DFT results

## Pt2CuAl (space group P4/mmm), +1.2% uniaxial strain along [001]
LDA results
lowest q = 0 optical phonon frequency ν_opt (minus sign if imaginary): 95.57 cm^-1

## InWO3 (space group Pm-3m)
PET-OMat-S (machine-learned potential) results
lowest q = 0 optical phonon frequency ν_opt (minus sign if imaginary): 86.43 cm^-1

## W2IrCo5 (space group Amm2)
MACE-MPA-0 (machine-learned potential) results
lowest q = 0 optical phonon frequency ν_opt (minus sign if imaginary): 104.2 cm^-1

## trigonal NbCrN₂ (space group P3m1)
PET-OMat-S (machine-learned potential) results
lowest q = 0 optical phonon frequency ν_opt (minus sign if imaginary): 127.0 cm^-1

## tetragonal Ag₂PdPbO₄ (space group I4̄m2)
SevenNet-l3i5 (machine-learned potential) results
lowest q = 0 optical phonon frequency ν_opt (minus sign if imaginary): -205.0 cm^-1

## TlAlPAs (space group P3m1)
PBEsol results
lowest q = 0 optical phonon frequency ν_opt (minus sign if imaginary): 47.98 cm^-1

## trigonal CoPt₂Si₆ (space group P3̄m1)
PET-OMat-S (machine-learned potential) results
lowest q = 0 optical phonon frequency ν_opt (minus sign if imaginary): 36.27 cm^-1

## tetragonal Ba₂TiNbO₆ (space group P4/mmm)
PBEsol results
lowest q = 0 optical phonon frequency ν_opt (minus sign if imaginary): 103.8 cm^-1

## orthorhombic SnPb₃S₄ (space group Cmmm), under an applied pressure of 2 GPa
CHGNet 0.3.0 (machine-learned potential) results
lowest q = 0 optical phonon frequency ν_opt (minus sign if imaginary): -31.86 cm^-1

## α-CaF₂
LDA results
lowest q = 0 optical phonon frequency ν_opt (minus sign if imaginary): 277.6 cm^-1
direction-averaged optical dielectric constant: 2.370
measured: electronic permittivity 2.06 (fluorite, above 10^12 Hz)

## MgCdS2 (space group P3m1), on the lattice of MgCdSe2
PBEsol results
lowest q = 0 optical phonon frequency ν_opt (minus sign if imaginary): 31.26 cm^-1
direction-averaged optical dielectric constant: 5.168
static refractive index n(0) averaged over directions: 2.273

## cubic AlIn₃ (space group Pm3̄m)
PBE results
lowest q = 0 optical phonon frequency ν_opt (minus sign if imaginary): 47.89 cm^-1

## trigonal In₄Se₃S (space group P3m1)
PET-OMAD-S+D3(BJ) (machine-learned potential) results
lowest q = 0 optical phonon frequency ν_opt (minus sign if imaginary): 25.13 cm^-1

## trigonal Mg₄GeSiO₈ (space group P3m1)
MACE-MPA-0 (machine-learned potential) results
lowest q = 0 optical phonon frequency ν_opt (minus sign if imaginary): 131.5 cm^-1

## Cd2ZnS2Se (space group I-4m2), +0.5% biaxial strain in the (001) plane
LDA results
lowest q = 0 optical phonon frequency ν_opt (minus sign if imaginary): 39.63 cm^-1

## cubic TlCaCl₃ (space group Pm3̄m)
PBE results
lowest q = 0 optical phonon frequency ν_opt (minus sign if imaginary): -43.21 cm^-1